Simulation summary

Formula	Symmetry	Method	Mean atomic volume [Å³/atom]
C7H8KNO3	P21/c	r2SCAN+rVV10	9.8
tetragonal Y3Mg2 intermetallic	P4/mmm, #123	r²SCAN	29.0